Calculated properties

Compound	System	Functional	Remark	Quadrupole coupling C_Q of ⁶⁷Zn [MHz]
indium zinc oxide (amorphous, 1 In per 5 Zn)	Zn atom (bonded to 4 O; to 3 O without the defect; 3.40 Å from the defect) at interstitial H (charge -1; as H on metal; nearest metals Zn at 1.7 Å, Zn at 1.7 Å, Zn at 1.7 Å, Zn at 3.3 Å and Zn at 3.4 Å)	LAK on r2SCAN geometries	such values missed their lab check; a learned potential made the glass; usually not the lowest form at this charge; the sign means little, as η is near 1	-12.7
gallium zinc oxide (amorphous, 1 Ga per 2 Zn)	Zn atom (bonded to 4 O at 1.90 to 2.13 Å), quenched sample no. 7, free of defects	LAK on r2SCAN geometries	such values missed their lab check; a learned potential made the glass	26.2